Q: What does r²SCAN+rVV10 with HSE06 band edges give for Fm-3m Rh2P(100) on P63/mmc WS2(0001) (remark: this method failed a lab check: a barrier's change between two metals on one substrate)?
A: The electron barrier is 0.58 eV and the hole barrier is 0.92 eV.

Q: What does DFT-r2SCAN give for phosphorus replacing germanium at the interface between PtGe2(100) and Ge(001) (1.55×10¹⁴ per cm²) (remark: the Fermi level reaches a band edge; a lone dopant may differ; an idealized interface; this method failed its lab check)?
A: The electron barrier is 0.48 eV and the hole barrier is -0.13 eV.

Q: What does r²SCAN with HSE06 band edges give for a HfAl3 contact on 4H-SiC(000-1) (remark: this method failed its lab check)?
A: The electron barrier is 2.21 eV and the hole barrier is 0.93 eV.

Q: What does r²SCAN+rVV10 with HSE06 band edges give for Ru(0001) on MgSiN2(100) (β-NaFeO2 structure)?
A: The electron barrier is 3.13 eV.

Task: estimate the r²SCAN+rVV10 with HSE06 band edges result for monolayer WSe2 on ZrC(100) (remark: this method failed a lab check: a barrier's change between two contacts, against spectra).
Answer: electron barrier 0.568 eV and hole barrier 1.181 eV

Task: estimate the r²SCAN+rVV10 with HSE06 band edges result for the hexagonal WB2(0001)/orthorhombic Sr3Sn2O7(001) interface (remark: this method failed a lab check: a barrier's change between two metals on one substrate).
Answer: electron barrier 0.35 eV and hole barrier 3.78 eV

Q: What does r²SCAN with HSE06 band edges give for a ZrSi2 contact on ZnS(110) (remark: this method failed a lab check: a barrier's change between two contacts on one III–V crystal; this method failed a lab check: a barrier's change between two nitrides or other such compounds on Si or Ge)?
A: The electron barrier is 1.16 eV and the hole barrier is 2.19 eV.

Q: What does r²SCAN with HSE06 band edges give for an YPt2 contact on 4H-SiC(0001) (remark: this method failed its lab check)?
A: The electron barrier is 1.68 eV and the hole barrier is 1.46 eV.

Q: What does r²SCAN+rVV10 with HSE06 band edges give for the hexagonal AlB2(10-12)/cubic Si(100) interface (remark: this method failed a lab check: a barrier's change between two metals on one substrate)?
A: The electron barrier is 0.55 eV and the hole barrier is 0.56 eV.

Q: What does r²SCAN with hybrid band edges give for amorphous Ga0.9Hf0.1O1.55 on InP (remark: a learned potential made the glass; this method failed its lab check)?
A: The electron barrier is 0.848 eV and the hole barrier is 2.694 eV.

Task: estimate the DFT-HSE06 result for selenium replacing silicon at the interface between WSi2(110) and Si(111) (1.95×10¹⁴ per cm²) (remark: a lone dopant may differ; an idealized interface; the same calculation in r2SCAN failed its lab check).
Answer: electron barrier 0.38 eV and hole barrier 0.78 eV

Q: What does r²SCAN with HSE06 band edges give for a V3Si contact on InGaP2(110) (remark: this method failed a lab check: a barrier's change between two contacts on one III–V crystal; this method failed a lab check: a barrier's change between two nitrides or other such compounds on Si or Ge)?
A: The electron barrier is 0.88 eV and the hole barrier is 0.86 eV.

Task: estimate the r²SCAN+rVV10 with HSE06 band edges result for the tetragonal ZrAl3(101)/cubic BaF2(110) interface (remark: this method failed a lab check: a barrier's change between two metals on one substrate).
Answer: electron barrier 2.25 eV and hole barrier 6.58 eV

In the lab, NiSi on Si shows a Schottky barrier for electrons of 0.66 eV (earlier reports, (111) and (100) substrates) and a Schottky barrier for holes of 0.45 eV (p-type).
Q: What does r²SCAN with HSE06 band edges give for NiSi on Si(110) (remark: this method failed its lab check)?
A: The electron barrier is 0.50 eV and the hole barrier is 0.62 eV.

Task: estimate the r²SCAN+rVV10 with HSE06 band edges result for MgO(110) covered by Bi(0001).
Answer: electron barrier 3.57 eV

Q: What does r²SCAN with HSE06 band edges give for a Hf2Cu contact on H-terminated diamond(110) (remark: this method failed its lab check)?
A: The electron barrier is 4.84 eV and the hole barrier is 0.46 eV.